Relaxed structures from a DFT study of interstitial H near the interface of SiO2 on Si(001)

They can include metastable forms and reference structures, such as a clean host or a free molecule. Learned potentials proposed many of the starting structures, and made any amorphous part.

A periodic cell (H13O172Si332, charge +1), relaxed in HSE06:
517
Lattice="12.1738 12.1738 0 -12.1738 12.1738 0 -0.3008 0.1299 29.8115" pbc="T T T"
O 0.97 8.331 0.037
O 0.971 20.505 0.036
O 5.981 6.082 0.136
Si -2.801 11.263 0.132
Si 9.373 11.263 0.134
O 5.982 18.256 0.133
O -8.35 13.551 0.255
O 3.824 13.55 0.255
Si 2.463 8.956 0.424
Si 2.466 21.128 0.422
O -1.739 10.115 0.513
O -1.739 22.289 0.515
Si -9.902 13.098 0.569
Si 2.271 13.098 0.569
Si 4.492 17.735 0.648
Si 4.491 5.561 0.653
Si -4.705 6.626 0.695
Si -0.446 7.686 0.656
Si -5.042 10.572 0.654
Si 7.132 10.572 0.656
Si -6.871 14.09 0.722
Si 5.302 14.09 0.722
Si -4.706 18.8 0.697
Si -0.444 19.86 0.657
Si -0.261 3.914 0.767
Si -0.261 16.088 0.767
Si -2.607 3.297 0.927
Si -2.607 15.47 0.928
O -2.302 12.501 1.025
O 9.872 12.502 1.027
Si -9.843 10.983 1.705
Si 2.329 10.984 1.706
Si 3.524 7.346 1.84
Si 3.525 19.518 1.838
Si -1.259 9.44 1.947
Si -6.051 12.252 1.95
Si -1.257 21.614 1.948
Si 1.123 2.437 1.972
Si -0.067 5.878 2.007
Si -4.962 8.596 1.954
Si 7.212 8.596 1.956
Si 6.123 12.253 1.951
Si 1.123 14.611 1.973
Si -0.067 18.051 2.007
Si -3.753 4.978 2.062
Si -7.346 15.914 2.08
Si 4.829 15.915 2.078
Si -3.754 17.151 2.062
Si -2.509 13.576 2.241
Si 9.664 13.578 2.241
Si 0.524 10.419 3.186
Si -7.992 11.561 3.164
Si 4.181 11.562 3.164
Si 0.526 22.593 3.186
Si 2.928 3.146 3.329
Si 1.772 6.646 3.275
Si -6.843 8.014 3.254
Si 5.331 8.014 3.255
Si -3.128 9.098 3.35
Si 2.929 15.32 3.327
Si 1.774 18.82 3.275
Si -1.919 5.563 3.407
Si 9.047 9.098 3.351
Si -5.527 16.463 3.425
Si 6.647 16.464 3.424
Si -1.919 17.736 3.407
Si -0.585 1.784 3.464
Si -4.363 12.865 3.455
Si 7.811 12.866 3.456
Si -0.585 13.957 3.465
Si 1.133 8.552 4.557
Si -7.416 9.806 4.644
Si 4.757 9.807 4.643
Si -8.622 13.398 4.571
Si 3.552 13.4 4.571
Si 1.135 20.725 4.557
Si -1.291 3.683 4.702
Si 2.371 4.921 4.734
Si -6.177 6.184 4.652
Si 5.997 6.184 4.652
Si -3.728 10.964 4.686
Si 8.448 10.965 4.685
Si -0.044 12.112 4.738
Si -1.292 15.855 4.702
Si 2.373 17.095 4.732
Si -0.043 24.286 4.737
Si -2.516 7.35 4.776
Si -4.966 14.661 4.801
Si 7.209 14.663 4.801
Si -2.515 19.523 4.777
Si 4.207 5.533 6.047
Si -0.644 7.977 6.029
Si 2.936 9.159 5.983
Si -5.576 10.372 6.023
Si 6.599 10.372 6.021
Si -10.388 12.788 6.025
Si 1.786 12.789 6.025
Si -6.839 14.011 6.028
Si 5.335 14.014 6.028
Si 0.528 16.482 6.05
Si 4.207 17.708 6.047
Si -0.642 20.15 6.029
Si 2.936 21.333 5.985
Si -3.103 3.08 6.085
Si 0.525 4.31 6.053
Si -4.37 6.742 6.067
Si -1.91 11.561 6.058
Si 10.267 11.561 6.057
Si -3.104 15.251 6.084
Si -4.369 18.913 6.067
Si 1.146 2.459 7.37
Si -3.74 4.91 7.416
Si -0.07 6.139 7.393
Si 3.571 7.357 7.382
Si -4.967 8.563 7.416
Si 7.209 8.563 7.413
Si -1.293 9.76 7.424
Si -9.813 10.971 7.385
Si 2.361 10.97 7.383
Si -6.186 12.2 7.384
Si 5.989 12.201 7.38
Si -2.504 13.408 7.402
Si 9.675 13.41 7.399
Si 1.145 14.633 7.371
Si -7.395 15.853 7.384
Si 4.778 15.855 7.386
Si -3.74 17.08 7.415
Si -0.063 18.311 7.39
Si 3.572 19.53 7.385
Si -1.288 21.935 7.423
Si -0.676 1.863 8.744
Si -1.9 5.528 8.749
Si 1.755 6.728 8.746
Si -8 11.579 8.749
Si 4.174 11.58 8.745
Si -4.35 12.817 8.735
Si 7.827 12.82 8.728
Si -0.679 14.038 8.742
Si -9.215 15.254 8.739
Si 2.956 15.258 8.741
Si -1.892 17.694 8.74
Si 1.757 18.902 8.749
Si -6.783 7.942 8.771
Si 5.393 7.94 8.766
Si -3.129 9.149 8.774
Si 0.532 10.402 8.756
Si -5.57 16.446 8.755
Si 6.603 16.453 8.755
Si -3.125 21.321 8.769
Si 0.534 22.573 8.76
Si -1.274 3.699 10.102
Si 2.371 4.901 10.106
Si -2.538 7.308 10.133
Si 1.118 8.551 10.082
Si -7.389 9.771 10.113
Si 4.789 9.771 10.105
Si -3.74 11.001 10.098
Si 8.445 11.006 10.088
Si -12.246 12.233 10.114
Si -0.08 12.233 10.11
Si -8.612 13.424 10.091
Si 3.56 13.424 10.087
Si -4.94 14.636 10.113
Si 7.239 14.641 10.104
Si -1.275 15.87 10.105
Si 2.371 17.076 10.112
Si -6.184 18.267 10.124
Si 5.987 18.269 10.131
Si -2.519 19.477 10.117
Si 1.127 20.726 10.088
Si 2.947 9.14 11.421
Si 6.618 10.402 11.44
Si -1.918 11.635 11.45
Si -6.782 14.023 11.441
Si 5.393 14.035 11.43
Si -0.691 20.102 11.449
Si 2.949 21.315 11.436
Si -3.11 3.111 11.457
Si 0.57 4.277 11.468
Si 4.171 5.491 11.508
Si -4.359 6.681 11.504
Si -0.696 7.932 11.451
Si -5.567 10.403 11.455
Si 10.261 11.632 11.451
Si -10.427 12.84 11.478
Si 1.737 12.846 11.472
Si -3.111 15.28 11.464
Si 0.565 16.454 11.471
Si 4.168 17.673 11.514
Si -4.336 18.834 11.476
Si 7.24 8.546 12.727
Si 2.313 10.957 12.738
Si -0.038 6.105 12.797
Si 3.527 7.353 12.827
Si -4.996 8.553 12.774
Si -1.352 9.771 12.756
Si -9.839 10.965 12.758
Si -6.178 12.229 12.821
Si 6.017 12.24 12.799
Si -2.497 13.474 12.818
Si 9.686 13.482 12.809
Si -7.37 15.814 12.844
Si 4.805 15.817 12.842
Si -0.039 18.28 12.805
Si 3.528 19.524 12.846
Si -1.331 21.945 12.755
Si 1.185 2.486 12.888
Si -3.73 4.866 12.911
Si 1.181 14.66 12.89
Si -3.729 17.038 12.917
Si 5.43 7.931 14.069
Si -3.199 9.212 14.101
Si 0.486 10.345 14.079
Si -8.033 11.557 14.119
Si 4.116 11.61 14.068
Si 7.834 12.942 14.148
Si -3.171 21.372 14.104
Si 0.508 22.497 14.078
Si -0.678 1.907 14.207
Si -1.819 5.508 14.178
Si 1.747 6.674 14.233
Si -6.805 7.983 14.155
Si -4.351 12.932 14.154
Si -0.684 14.084 14.209
Si -1.824 17.691 14.182
Si 1.734 18.871 14.239
Si -9.123 15.182 14.281
Si 3.047 15.196 14.28
Si -5.602 16.396 14.275
Si 6.572 16.406 14.272
Si 5.043 9.873 15.305
Si -2.506 7.395 15.4
Si -3.814 11.074 15.425
Si 8.417 11.09 15.405
Si -0.113 12.158 15.423
Si -2.46 19.582 15.435
Si -0.082 24.329 15.402
Si -6.221 6.164 15.481
Si 0.939 8.503 15.503
Si -7.403 9.788 15.532
Si -6.197 18.342 15.482
Si 1.056 20.72 15.548
Si -1.254 3.715 15.635
Si 2.494 4.881 15.6
Si -8.577 13.272 15.619
Si 3.597 13.283 15.622
Si -1.26 15.893 15.633
Si 2.492 17.07 15.597
Si -5.033 14.567 15.749
Si 7.147 14.578 15.738
H 3.945 9.185 16.234
Si -4.261 6.59 16.642
Si -1.91 11.433 16.72
Si 10.315 11.44 16.716
Si -4.239 18.773 16.65
Si -9.338 9.354 16.809
Si -5.742 10.93 16.764
Si 6.512 10.991 16.77
Si -10.388 12.275 16.796
Si 1.778 12.285 16.788
Si -3.291 3.563 16.882
Si 0.675 4.319 16.933
Si -1.012 8.436 16.875
Si -3.295 15.736 16.882
Si 0.677 16.485 16.922
Si -0.914 20.632 16.874
Si 4.287 5.598 16.997
Si 2.511 9.254 16.985
Si -6.643 13.216 17
Si 5.538 13.237 17
Si 4.292 17.743 17.01
O -3.889 5.071 17.115
O -3.894 17.245 17.113
O -1.454 9.949 17.243
O -1.429 22.128 17.241
O -9.846 10.82 17.308
O 2.364 10.813 17.285
O 0.406 5.775 17.611
O 0.408 17.926 17.621
H 4.784 16.512 17.696
H -7.385 16.563 17.715
O -4.327 7.637 17.889
H -2.142 12.312 17.895
H 10.049 12.319 17.884
O -4.385 19.79 17.916
O 6.868 10.16 18.139
O 1.048 15.475 18.149
O 3.081 20.592 18.143
O 1.05 3.342 18.182
O -5.298 10.158 18.154
O -10.91 12.938 18.186
O 1.294 12.901 18.208
O 2.936 8.376 18.27
O -2.966 3.105 18.418
O -0.858 7.823 18.374
O -2.96 15.288 18.42
O -0.825 20.005 18.375
Si 4.148 19.471 18.649
Si 4.103 7.283 18.681
Si -0.475 6.334 18.843
Si -5.146 8.682 18.802
Si 6.981 8.685 18.803
Si -0.468 18.511 18.843
O -6.63 8.066 18.946
O 5.461 8.134 18.911
Si 1.583 2.084 19.042
O -1.801 5.445 18.982
Si 1.589 14.247 19.041
O -1.811 17.641 18.979
Si -7.576 13.5 19.213
Si 4.602 13.5 19.218
O -8.98 14.354 19.233
O 3.199 14.353 19.232
Si -2.514 4.135 19.595
Si -2.506 16.322 19.592
O -7.869 12.01 19.817
O 4.307 12.006 19.813
O 3.726 18.891 20.127
O 0.4 6.348 20.176
O 3.729 6.686 20.154
O -4.339 8.83 20.187
O 7.765 8.837 20.197
O -6.55 14.279 20.192
O 5.632 14.273 20.193
O 0.398 18.504 20.181
O 0.778 1.966 20.439
O -3.77 4.639 20.443
O 0.782 14.14 20.436
O -1.424 3.385 20.477
O -1.405 15.578 20.467
O -3.761 16.811 20.451
H -10.054 11.003 20.623
H 2.128 10.999 20.625
O -6.081 17.913 20.808
O 6.079 17.903 20.802
H 2.416 7.961 21.119
O -3.451 11.142 21.134
O 8.704 11.137 21.136
Si -8.721 11.387 21.078
Si 3.46 11.389 21.082
O -1.588 13.045 21.134
O 10.587 13.027 21.142
O -4.178 13.63 21.095
O 8.002 13.63 21.099
H 2.408 20.128 21.081
Si -0.644 2.179 21.179
Si -0.64 14.366 21.175
Si 4.722 6.345 21.414
Si 4.709 18.53 21.389
Si -4.905 4.92 21.532
Si -4.056 9.696 21.525
Si 8.1 9.693 21.533
Si -5.628 14.189 21.518
Si 6.553 14.19 21.522
Si -4.897 17.091 21.537
Si 0.53 6.96 21.663
O 1.689 8.077 21.733
O -7.969 10.102 21.703
O 4.21 10.103 21.709
Si -3.061 12.608 21.662
Si 9.111 12.599 21.666
Si 0.536 19.128 21.66
O 1.705 20.233 21.727
O -0.861 7.653 22.064
O -5.457 15.684 22.104
O 6.719 15.684 22.106
O -0.851 19.831 22.063
O -7.123 7.699 22.202
O 5.046 7.701 22.21
O -8.825 12.528 22.223
O 3.353 12.534 22.218
O 4.031 5.222 22.332
O -5.457 9.812 22.303
O 6.716 9.812 22.342
O 4.009 17.408 22.308
O -2.989 9.018 22.505
O -2.991 21.175 22.481
O 0.805 5.698 22.632
Si -6.939 9.254 22.599
Si 5.23 9.255 22.617
O 0.798 17.867 22.635
O -0.405 2.648 22.705
O -6.317 13.25 22.65
O 5.86 13.249 22.651
O -0.402 14.828 22.703
O -4.403 5.815 22.781
O -4.403 17.985 22.789
O -2.205 4.571 23.206
Si -1.798 8.234 23.228
Si -7.838 13.306 23.23
Si 4.337 13.316 23.228
O -8.276 14.853 23.196
O 3.904 14.863 23.179
O -2.203 16.744 23.211
Si -1.796 20.407 23.22
O -3.129 12.699 23.276
O 9.041 12.69 23.28
Si 3.885 4.226 23.599
Si 3.882 16.412 23.578
Si -1.171 3.508 23.843
Si -1.167 15.683 23.846
Si -3.222 5.639 23.872
Si -3.218 17.814 23.877
O -2.45 7.033 24.101
O -2.447 19.209 24.098
Si 1.084 5.314 24.168
O -0.912 9.148 24.231
O -7.174 9.419 24.198
O 4.98 9.414 24.213
Si 1.085 17.487 24.168
O -0.923 21.331 24.224
O 2.464 4.513 24.287
O 2.464 16.684 24.279
O -0.867 12.416 24.484
O 11.307 12.419 24.483
Si -2.317 13.107 24.603
Si 9.855 13.106 24.604
O -2.072 2.52 24.743
O -0.08 4.322 24.71
O -7.93 12.623 24.701
O 4.241 12.634 24.697
O -2.065 14.694 24.746
O -0.078 16.496 24.716
O -7.125 16.685 24.69
O 5.047 16.701 24.667
O 1.144 6.666 25.029
O -10.475 11.996 24.982
O 1.7 11.995 24.982
O 1.149 18.84 25.027
O 4.811 7.046 25.164
O 4.806 19.23 25.16
O -3.772 5.104 25.283
O -3.767 17.283 25.29
Si -6.738 8.509 25.47
Si 5.432 8.502 25.48
O -5.116 8.504 25.634
O 7.055 8.506 25.636
Si -11.949 12.153 25.628
Si 0.225 12.152 25.629
Si -0.998 9.37 25.842
Si -9.088 12.277 25.78
Si 3.087 12.277 25.779
Si -1.001 21.546 25.837
Si 4.952 5.608 25.877
O -3.105 12.626 25.905
O 9.07 12.625 25.907
Si 4.948 17.787 25.863
O -2.585 9.415 26.121
O -2.587 21.589 26.122
O -0.244 10.74 26.304
O -0.247 22.915 26.3
Si 1.123 7.37 26.48
O 2.26 8.519 26.517
Si 1.125 19.545 26.476
O 2.261 20.694 26.517
O 0.322 1.302 26.598
O -0.305 8.127 26.632
Si -4.1 9.269 26.644
Si 8.073 9.269 26.646
O 0.323 13.476 26.598
O -0.304 20.301 26.623
O -8.873 11.007 26.747
O 3.31 11.002 26.738
O 6.285 17.904 26.747
Si -4.418 5.073 26.756
O 3.687 5.225 26.782
O -4.703 10.76 26.835
O 7.469 10.76 26.838
O -9.261 13.567 26.75
O 2.914 13.563 26.754
Si -4.413 17.246 26.763
O 3.685 17.397 26.769
O -5.885 17.905 26.758
O -7.363 8.987 26.888
O 4.809 8.975 26.9
Si -3.881 12.102 27.199
Si 8.293 12.102 27.201
O -4.703 15.729 27.213
O 7.468 15.731 27.212
Si -8.858 9.482 27.27
Si 3.315 9.48 27.271
Si -10.61 14.096 27.481
Si 1.564 14.096 27.482
O 1.755 3.543 27.64
O 1.394 6.198 27.583
O 1.757 15.717 27.638
O 1.396 18.372 27.58
Si 2.484 5 27.823
O -3.447 5.887 27.771
O -4.882 13.217 27.778
O 7.292 13.218 27.777
Si 2.487 17.174 27.816
O -3.443 18.057 27.778
O -4.006 8.477 28.047
O -4.007 20.649 28.047
O -2.84 11.733 28.379
O 9.333 11.733 28.381
Si -4.878 14.693 28.429
Si 7.295 14.694 28.428
Si -3.435 7.157 28.807
Si -3.435 19.331 28.811
O -9.162 9.386 28.858
O 3.006 9.392 28.859
O -10.888 13.387 28.911
O 1.285 13.388 28.912
H -0.166 4.278 29.168
H -6.134 10.487 29.227
H 6.04 10.487 29.229
H -0.166 16.451 29.169
O 3.165 5.172 29.285
O -1.911 7.427 29.35
O -6.271 14.77 29.266
O 5.902 14.769 29.266
O 3.171 17.347 29.277
O -3.613 14.991 29.381
O 8.561 14.993 29.38
O -1.91 19.603 29.352
